First-principles data

## Rh(001) on top of Ga2O3(100) (β-gallia type)
r2SCAN+rVV10 results
remark: this method failed a lab check: a work of adhesion's change between two substrates
ideal work of separation (W_sep): 1.27 J m⁻²
adhesion work (no more than twice the surface energy of the metal): 1.27 J m⁻²
equilibrium wetting angle θeq: 126 °

## interface between ScGe and AlGaAs2(001)
r2SCAN with HSE06 band edges results
remark: this method failed its lab check
electron barrier height: 0.63 eV
hole barrier height: 1.11 eV

## Y5Si3 on Si(001), with segregated Te
r2SCAN with HSE06 band edges results
remark: this method failed its lab check
electron barrier height: 0.16 eV
hole barrier height: 0.96 eV

## Cu(001) on YPO4(100) (zircon structure)
r2SCAN+rVV10 with HSE06 band edges results
electron barrier height: 3.43 eV

## Au(001)/GaAs(001) interface with Al on the Ga site, at a coverage of 1.56 × 10¹⁴ atoms cm⁻²
r²SCAN results
remark: an idealized interface; this method failed its lab check on Si and Ge
E_rel (Ga site, GaAs interior, main interface site = 0): 0.14 eV
relative energy ΔE (substituting for Ga in GaAs atomic layer 7, main interface site = 0): 0.14 eV
energy to move the dopant from the main interface site to the Ga site in the third atomic layer of GaAs: 0.15 eV
impurity energy on the Ga sublattice in the first atomic plane of GaAs, referenced to the principal interfacial site: 0.00 eV

## Pm-3m ScAl3(100) on Fm-3m Ir2P(100)
r2SCAN+rVV10 results
separation work: 6.62 J m⁻²
shortest distance across the interface: 2.45 Å
contact potential difference: -0.91 eV

## crystalline NbTi–Al2O3 interface
r²SCAN results
remark: a learned potential made the glass; this method failed its lab check
effective work function: 3.916 eV

## ZrS(001)/NdOBr(001) interface
r2SCAN+rVV10 with HSE06 band edges results
remark: this method failed a lab check: a barrier's change between two metals on one substrate; 4f levels left out
electron barrier height: 1.10 eV
hole barrier height: 4.40 eV

## largely disordered Au3Zr–Al2O3 interface, with 2 interfacial O atoms per nm²
r²SCAN results
remark: a learned potential made the glass; this method failed its lab check
effective work function: 4.018 eV

## interface between Bi and BP(110)
r²SCAN results
interfacial energy: 1.69 J m⁻²

## Hg0.3125Cd0.6875S/CdS0.9375Te0.0625 on Hg0.3125Cd0.6875S(001)
HSE06 + SOC results
conduction band step from the first layer to the second layer: 0.393 eV
valence band step from the second layer to the first layer: -0.086 eV
computed band gap Eg of the first layer: 1.480 eV
computed band gap Eg of the second layer: 1.787 eV

## substitutional Sn on the Ga site at the Pt(311)/GaN(10-10) interface, at a coverage of 2.02 × 10¹⁴ atoms cm⁻²
r²SCAN results
remark: the reference site may not be converged; a lone dopant may differ; an idealized interface; this method failed its lab check on Si and Ge
segregation energy E_seg from the GaN interior: -2.29 eV